Calculated properties

| Compound | Case | Theory | Remark | Result |
|---|---|---|---|---|
| the aqueous cleavage of the Sn-O bond of Sn(OH)3-OSn(OH)3 (a cluster model of SnO2) by HF with H3O⁺ | 3 further explicit waters, etchant at 1 mol/L, its parts already together, a path on which the metal first binds the new group | ωB97M-V/SMD//B3LYP-D4 | this method missed its lab check; the metal has fewer neighbors than in many solids, so may react far more easily than its film; the metal may hold too few waters; ωB97M-V's barriers on metals are below measured ones; forms with a further bridge, which can be much lower, were left out | Gibbs energy of activation at 25 °C taken as the largest increase from the reactants or any preceding minimum 46.8 kJ/mol; log10 of the per-bond transition state theory rate in s⁻¹ at 25 °C with 1 M preformed etchant complex 4.6 |
| aqueous cleavage of the B-N bond of B(OH)2-NHB(NH2)2 (a cluster model of boron nitride) by F⁻ | 1 M etchant, 3 more waters treated explicitly, associative channel | ωB97M-V/SMD//B3LYP-D4 | this method missed its lab check | Gibbs energy of activation at 25 °C taken as the largest increase from the reactants or any preceding minimum 73.2 kJ/mol; log10 of the per-bond transition state theory rate in s⁻¹ at 25 °C in 1 M etchant 0.0; log_10 of the per-bond second-order Eyring rate constant (M⁻¹ s⁻¹) at 25 °C in the dilute limit 0.0 |
| the aqueous cleavage of the Ti-O bond of Ti(OH)2F-OTi(OH)3 (a cluster model of TiO2) by HF with H3O⁺ | 3 further explicit waters, etchant at 1 mol/L, its parts already together, a path on which the metal first binds the new group | PBE0-D3(BJ)/SMD//B3LYP-D4 | this method missed its lab check; the metal has fewer neighbors than in many solids, so may react far more easily than its film; the metal may hold too few waters; ωB97M-V's barriers on metals are below measured ones; forms with a further bridge, which can be much lower, were left out | Gibbs energy of activation at 25 °C taken as the largest increase from the reactants or any preceding minimum 55.6 kJ/mol; log10 of the per-bond transition state theory rate in s⁻¹ at 25 °C with 1 M preformed etchant complex 3.0 |
| aqueous-phase reaction of HF plus H3PO4 with the low-k SiCOH model cluster Si(CH3)3–OSiH3 that breaks the Si–O bond | 3 additional explicit water molecules, 1 M preassociated etchant, direct pathway without adduct formation | r2SCAN-D4/SMD//B3LYP-D4 | this method missed its lab check | Gibbs energy of activation at 25 °C taken as the largest increase from the reactants or any preceding minimum 93.8 kJ/mol; log10 of the per-bond transition state theory rate in s⁻¹ at 25 °C with 1 M preformed etchant complex -3.6 |
| hydrolysis of the In–N bond in the InN cluster model In(OH)2(H2O)-NH2 by H2O in aqueous solution | neat H₂O, hydrolytic route, 3 added explicit H₂O | PBE0-D3(BJ)/SMD//B3LYP-D4 | this method missed its lab check; the metal has fewer neighbors than in many solids, so may react far more easily than its film; the metal may hold too few waters; ωB97M-V's barriers on metals are below measured ones | Gibbs energy of activation at 25 °C taken as the largest increase from the reactants or any preceding minimum 37.5 kJ/mol; log10 of the pseudo-first-order Eyring rate constant per bond in s⁻¹ at 25 °C in pure water 6.2 |
| the aqueous cleavage of the Si-Si bond of Si(OH)3-SiH3 (a cluster model of silicon) by water | 4 further explicit waters, in pure water, an alternative to the lowest path found, associative path | DLPNO-CCSD(T)/CBS//B3LYP-D4 plus ωB97M-V/SMD solvation | this method missed its lab check | Gibbs energy of activation at 25 °C taken as the largest increase from the reactants or any preceding minimum 109.7 kJ/mol |
| Si–H bond-breaking reaction of Si(OH)2F-H with HF in water | 1 M etchant, 3 more waters treated explicitly, associative channel, distinct from the lowest-lying path found | r2SCAN-D4/SMD//B3LYP-D4 | this method missed its lab check | Gibbs energy of activation at 25 °C taken as the largest increase from the reactants or any preceding minimum 52.1 kJ/mol |
| aqueous cleavage of the Si-O bond of C8H24O4Si4 (SMILES C[Si]1(C)O[Si](C)(C)O[Si:1](C)(C)[O:2][Si](C)(C)O1, between its mapped atoms) by OH⁻ | 1 M etchant, 3 more waters treated explicitly, associative channel | PBE0-D3(BJ)/SMD//B3LYP-D4 | this method missed its lab check | Gibbs energy of activation at 25 °C taken as the largest increase from the reactants or any preceding minimum 94.8 kJ/mol; log10 of the per-bond transition state theory rate in s⁻¹ at 25 °C in 1 M etchant -3.8 |
| the aqueous oxidation of the Ge-Si bond of GeH(SiH3)F-SiH3 (a cluster model of SiGe) by HO2⁻ | 3 further explicit waters, etchant at 1 mol/L, an alternative to the lowest path found, multistep oxidation | ωB97M-V/SMD//B3LYP-D4 | this method missed its lab check; ωB97M-V's barriers for Ge and SiGe are far above those from measured etch rates | Gibbs energy of activation at 25 °C taken as the largest increase from the reactants or any preceding minimum 41.3 kJ/mol |
| aqueous oxidation of the Si-H bond of Si(AsH2)(SiH3)(OH)-H (a cluster model of silicon with arsenic) by peracetic acid | extra explicit H2O: 3, etchant: 1 mol/L, path: alternative to lowest found, mechanism: multistep oxidation | ωB97M-V/SMD//B3LYP-D4 | this method missed its lab check | Gibbs energy of activation at 25 °C taken as the largest increase from the reactants or any preceding minimum 117.6 kJ/mol |
| Si–N bond cleavage in Si(CH2SiH3)(OH)2-NHSiH3 (a cluster model of SiCN) by HF in aqueous solution | 1 M etchant, 3 more waters treated explicitly, associative channel | ωB97M-V/SMD//B3LYP-D4 | this method missed its lab check; ωB97M-V's Si-N barriers are far below those from measured etch rates | Gibbs energy of activation at 25 °C taken as the largest increase from the reactants or any preceding minimum 52.0 kJ/mol; log10 of the per-bond transition state theory rate in s⁻¹ at 25 °C in 1 M etchant 3.7; log_10 of the per-bond second-order Eyring rate constant (M⁻¹ s⁻¹) at 25 °C in the dilute limit 3.7 |
| the aqueous cleavage of the Si-N bond of Si(SiH3)(NH2)2-NHSiH3 (a cluster model of silicon-rich nitride) by acid hydrolysis with H3O⁺ | 3 further explicit waters, etchant at 1 mol/L, associative path | ωB97M-V/C-PCM//B3LYP-D4 | this method missed its lab check; probably overstates the barrier, as another protonated group would leave first; ωB97M-V's Si-N barriers are far below those from measured etch rates | Gibbs energy of activation at 25 °C taken as the largest increase from the reactants or any preceding minimum on or off the reaction path 66.0 kJ/mol; log10 of the per-bond transition state theory rate in s⁻¹ at 25 °C in 1 M etchant 1.2 |
| splitting of Si(OH)2F-OSi(OH)3 (model cluster for SiO2) at its Si–O bond by aqueous HF with two etchant molecules taking part | 3 extra explicit H2O, [preassociated etchant] = 1 M, associative alternative to the lowest-energy path found | LC-ωPBE-D3(BJ)/SMD//B3LYP-D4 | this method missed its lab check | Gibbs energy of activation at 25 °C taken as the largest increase from the reactants or any preceding minimum 52.1 kJ/mol |
| Si–N bond cleavage by HF together with H3O⁺ in the silicon nitride cluster model Si(OH)3-N(SiH3)2 in aqueous solution | associative mechanism, 3 additional explicit waters, preformed etchant complex at 1 mol/L | ωB97M-V/C-PCM//B3LYP-D4 | this method missed its lab check; ωB97M-V's Si-N barriers are far below those from measured etch rates | Gibbs energy of activation at 25 °C taken as the largest increase from the reactants or any preceding minimum 46.1 kJ/mol; log10 of the per-bond transition state theory rate in s⁻¹ at 25 °C with 1 M preformed etchant complex 4.7 |
| hydrolysis of the Si–N bond in the silicon nitride cluster model Si(NH2)2F-NHSiH3 by water in aqueous solution | competing associative path, not the lowest found, 3 extra explicit waters, pure water | LC-ωPBE-D3(BJ)/SMD//B3LYP-D4 | this method missed its lab check; the vibrations don't confirm a saddle; ωB97M-V's Si-N barriers are far below those from measured etch rates | Gibbs energy of activation at 25 °C taken as the largest increase from the reactants or any preceding minimum 58.6 kJ/mol |
| Si–N bond scission in Si(NH2)3-N(CH3)2, a molecular model of SiCN, via acidic hydrolysis with H3O⁺ in water | 1 M etchant, 3 more waters treated explicitly, associative channel, distinct from the lowest-lying path found | PBE0-D3(BJ)/SMD//B3LYP-D4 | this method missed its lab check; ωB97M-V's Si-N barriers are far below those from measured etch rates | Gibbs energy of activation at 25 °C taken as the largest increase from the reactants or any preceding minimum 36.2 kJ/mol |
| aqueous-phase rupture of the Si–O linkage in Si(OH)3-OSi(OH)3, a cluster mimicking SiO2, by HF2⁻ in the presence of NH4⁺ | 3 extra explicit H2O, [preassociated etchant] = 1 M, associative alternative to the lowest-energy path found | r2SCAN-D4/SMD//B3LYP-D4 | this method missed its lab check | Gibbs energy of activation at 25 °C taken as the largest increase from the reactants or any preceding minimum 45.0 kJ/mol |
| aqueous cleavage of the Si-O bond of Si(CH3)(OCH3)(CH2OC(O)(C(CH3)(=CH2)))-OCH3 by acid hydrolysis with H3O⁺ | 1 M etchant, 3 more waters treated explicitly, associative channel | LC-ωPBE-D3(BJ)/SMD//B3LYP-D4 | this method missed its lab check; probably too high, as the hydronium must stay beside the bond | Gibbs energy of activation at 25 °C taken as the largest increase from the reactants or any preceding minimum 69.1 kJ/mol; log10 of the per-bond transition state theory rate in s⁻¹ at 25 °C in 1 M etchant 0.7 |
| HF-facilitated splitting of the Si–N linkage of Si(NH2)2F-NHSiH3 (a molecular model of silicon nitride) by water in aqueous media | 1 M etchant, 3 more waters treated explicitly, associative channel | PBE0-D3(BJ)/SMD//B3LYP-D4 | this method missed its lab check; ωB97M-V's Si-N barriers are far below those from measured etch rates | Gibbs energy of activation at 25 °C taken as the largest increase from the reactants or any preceding minimum 32.4 kJ/mol; log10 of the per-bond transition state theory rate in s⁻¹ at 25 °C in 1 M etchant 7.1 |
| the aqueous cleavage of the B-O bond of B(OH)2-OSi(OH)3 (a cluster model of borosilicate glass) by acid hydrolysis with H3O⁺ | no further explicit waters, etchant at 1 mol/L, associative path | DLPNO-CCSD(T)/CBS//B3LYP-D4 plus ωB97M-V/SMD solvation | this method missed its lab check; with so few waters the separated reactants lie too high, so the etchant seems too reactive | Gibbs energy of activation at 25 °C taken as the largest increase from the reactants or any preceding minimum 80.1 kJ/mol; log10 of the per-bond transition state theory rate in s⁻¹ at 25 °C in 1 M etchant -1.2 |
| the aqueous cleavage of the Si-Si bond of SiH(SiH3)(OH)-SiH3 (a cluster model of silicon) by OH⁻ | 3 further explicit waters, etchant at 1 mol/L, associative path | ωB97M-V/SMD//B3LYP-D4 | this method missed its lab check | Gibbs energy of activation at 25 °C taken as the largest increase from the reactants or any preceding minimum 48.9 kJ/mol; log10 of the per-bond transition state theory rate in s⁻¹ at 25 °C in 1 M etchant 4.2; log_10 of the per-bond second-order Eyring rate constant (M⁻¹ s⁻¹) at 25 °C in the dilute limit 6.7 |
| aqueous cleavage of the Si-Si bond of Si(BH3⁻)(SiH3)(OH)-SiH3 (a cluster model of silicon with boron) by OH⁻ | 1 M etchant, 3 more waters treated explicitly, associative channel | DLPNO-CCSD(T)/CBS//B3LYP-D4 plus ωB97M-V/SMD solvation | this method missed its lab check; continuum solvation is poor at so high a charge | Gibbs energy of activation at 25 °C taken as the largest increase from the reactants or any preceding minimum 82.6 kJ/mol; log10 of the per-bond transition state theory rate in s⁻¹ at 25 °C in 1 M etchant -1.7 |
| Si–C bond scission by water in the low-k SiOCH cluster model Si(OSiH3)(OH)2–CH3 under aqueous conditions | 3 further explicit waters, in pure water, a second alternative to the lowest path found, dissociative path | PBE0-D3(BJ)/SMD//B3LYP-D4 | this method missed its lab check; rough, as a constrained structure stands in for a saddle | Gibbs energy of activation at 25 °C taken as the largest increase from the reactants or any preceding minimum 197.3 kJ/mol |
| aqueous oxidation of the Si-Si bond of SiH3-SiH3 (a cluster model of silicon) by H2O2 with F⁻ | 3 further explicit waters, etchant at 1 mol/L, its parts already together, an alternative to the lowest path found, multistep oxidation | ωB97M-V/SMD//B3LYP-D4 | this method missed its lab check | Gibbs energy of activation at 25 °C taken as the largest increase from the reactants or any preceding minimum 101.9 kJ/mol |